Formula & Symmetry & Case & Method & Remark & Work function [eV] & observed \\
\hline
(100)-oriented SrScSb surface & P4/nmm, No. 129 & 9.0 Å slab & WC & - & 2.26 & - \\
(110)-oriented Ba$_3$Ca surface & P4/mmm, No. 123 & 10.1 Å slab & optB88-vdW & - & 2.67 & - \\
Hf2ZrTiSe8 & - & S substituting for Se (site 2 of 4) in a sheet, 1 in 16 & DFT (PBEsol) & - & 5.29 & - \\
Sc2Au2Zn3 & - & (100) film, about 9 Å thick (on the ordered crystal's own axes), with Pt for the outermost Au & vdW-DF-C09 & - & 3.34 & - \\
(110)-oriented Nb$_5$Pd$_4$Au surface & P4/mmm, No. 123 & 5.9 Å slab & r2SCAN meta-GGA & - & 4.26 & - \\
(100)-oriented Ta$_8$Rh surface & I4/mmm, No. 139 & 9.7 Å slab & EV93 & - & 3.44 & - \\
CoAgCu5 & R3m & (11-20) surface, 6.5 Å film & DFT-LDA & - & 4.52 & - \\
AuSnBi2 & Pmmn & (100) surface, 5.9 Å film & r2SCAN meta-GGA & - & 4.30 & - \\
(11$\bar{2}$0)-oriented rhombohedral V$_2$O$_3$ surface & - & 7.2 Å slab & r2SCAN meta-GGA & doubtful: the cells may be in different spin or electronic states, so their differences needn't come from the stated change & 4.31 & V2O3 (R-3c): work function = 4.9 eV (photoemission spectroscopy) \\
(11$\bar{2}$0)-oriented Ni$_2$AgAl$_3$ surface & P3m1, No. 156 & 8.3 Å slab & HSE06 hybrid DFT & - & 4.20 & - \\
(100)-oriented Ba$_2$SrAg surface & Pnma, No. 62 & 8.5 Å slab & HSEsol & - & 2.25 & - \\
(11$\bar{2}$0)-oriented PtAuAg$_2$ surface & P$\bar{6}$m2, No. 187 & 8.4 Å slab & MS-PBEl & - & 4.45 & - \\
(100)-oriented LaNiCuSi$_2$ surface & I$\bar{4}$m2, No. 119 & 4.1 Å slab & HSE06 hybrid DFT & - & 3.55 & - \\
(100)-oriented BaIrRhSi$_2$ surface & I$\bar{4}$m2, No. 119 & 4.1 Å slab & BEEF-vdW & - & 4.63 & - \\
ScZrCu4Ga2 & P-6m2 & (11-20) surface, 8.3 Å film & DFT (PBEsol) & - & 4.40 & - \\
(100)-oriented Sr$_5$Ga$_2$ surface & C2/c, No. 15 & 9.0 Å slab & BEEF-vdW & - & 2.57 & - \\
(11$\bar{2}$0)-oriented Hf$_3$O surface & P6$_3$22, No. 182 & 11.0 Å slab & HISS & - & 3.41 & - \\
(0001)-oriented Fe$_2$Al surface & P$\bar{3}$m1, No. 164 & 7.6 Å slab & DFT-LDA & - & 4.28 & - \\
(11$\bar{2}$0)-oriented ScAgGe surface & P$\bar{6}$m2, No. 187 & 10.8 Å slab & HISS & - & 4.30 & - \\
(110)-oriented MoRu$_2$Si surface & P4/mmm, No. 123 & 4.0 Å slab & HSE06 hybrid DFT & - & 4.71 & - \\
(001)-oriented Au$_8$InSn$_2$ surface & C2/m, No. 12 & 19.3 Å slab & DFT (PBEsol) & doubtful: the cells may differ in a second way, such as a distortion that only some of them made, so their differences needn't come from the stated change & 4.56 & - \\
Ca$_2$AgIn & - & (100)-oriented film, film thickness ~10 Å, {110}-oriented with respect to the parent cubic axes, Ba in place of the outermost Ca & vdW-DF2 & - & 2.98 & - \\
(100)-oriented WPd$_2$ surface & Immm, No. 71 & 5.5 Å slab & DFT-LDA & - & 4.90 & - \\
TiAl & I41/amd & (001) surface, 10.9 Å film & MS-B86bl & - & 4.00 & - \\
Mg7InSn2 & I4/mmm & (100) surface, 9.6 Å film & DFT-LDA & - & 3.78 & - \\
(10$\bar{1}$0)-oriented TiRuP surface & P$\bar{6}$2m, No. 189 & 21.5 Å slab & DFT (PBEsol) & - & 3.93 & - \\
(001)-oriented NbMo$_2$ surface & I4/mmm, No. 139 & 4.8 Å slab & HSE06 hybrid DFT & - & 3.46 & - \\
Mg4PdAl & I422 & (100) surface, 10.1 Å film & DFT (PBEsol) & - & 3.59 & - \\
(110)-oriented TaNbW$_2$ surface & Fm$\bar{3}$m, No. 225 & 9.1 Å slab & MS1 & - & 4.70 & - \\
(110)-oriented In$_6$GaBi$_2$ surface & C2/m, No. 12 & 9.3 Å slab & DFT-LDA & - & 4.13 & - \\
(111)-oriented Sc$_3$Sn surface & Pm$\bar{3}$m, No. 221 & 5.1 Å slab & DFT (PBEsol) & - & 3.73 & - \\
Ru3GeSi2 & P4/mmm & (110) surface, 6.2 Å film & r2SCAN meta-GGA & - & 4.86 & - \\